DFT results

formula	system	method	remark	result
bare Mo(110)	reaction [C4H10N]* + MoCl5 → Cl* + [C4H10N]MoCl4 at a full inhibitor layer of butylamine (bound by BuNH2 → C4H10N* + ½ H2; 5.9 per nm²), 1.54 nm² cell, gas at 10 Pa	transition-state theory on rev-vdW-DF2//r2SCAN+rVV10	not checked against measurements; each molecule is taken to wait as the bound ion; from a constrained structure, not a true saddle; the adsorbed precursor is ionized, so this holds only at about one per cell; the top may be a constrained point on the way into the layer; with estimated vibrations	lg(r_net / s⁻¹) per site, competing pathways excluded, T = 250 °C -14.3; lg(r_net / s⁻¹) per site, competing pathways excluded, T = 400 °C -11.3; lg(r_net / s⁻¹) per site, competing pathways excluded, T = 550 °C -9.3
free-standing (101) slab of nonpolar orthorhombic (Pbcn) HfO2 with 8 cation layers	reference cell for hkl: 4.9 × 5.7 × 5.2 Å, adsorbate loading per face: 3 H2O per 41 Å²	r2SCAN+rVV10	not checked against measurements	avg. cation Bader charge, cation layer no. 1 from surface, avg. of both faces 2.67 e; avg. cation Bader charge, cation layer no. 2 from surface, avg. of both faces 2.68 e; avg. cation Bader charge, cation layer no. 3 from surface, avg. of both faces 2.67 e; avg. cation Bader charge, cation layer no. 4 from surface, avg. of both faces 2.67 e
gaseous SnMe2F2	name: difluorodimethyltin	CCSD(T)//ωB97X-D3(BJ)	not checked against measurements	IE_v 11.07 eV; adiabatic ionization energy 10.23 eV; adiabatic electron affinity (EA_a) 0.52 eV; E(neutral) − E(anion) at the anion's equilibrium geometry 2.48 eV
a-Al2O3 (7.2 OH/nm²)	C atom (bonded to 3 H and C; one of 3 alike) of intact adsorbed tBuCOOH, at a coverage of 0.90/nm²	PBEsol ΔSCF on r2SCAN+rVV10 geometries	not checked against measurements; one small patch, and a learned potential made the glass; the surface is metastable, as it has a lower form	core-level C 1s binding-energy shift (relative to C bonded to 3 H and C in gaseous tBuCOOH) -0.36 eV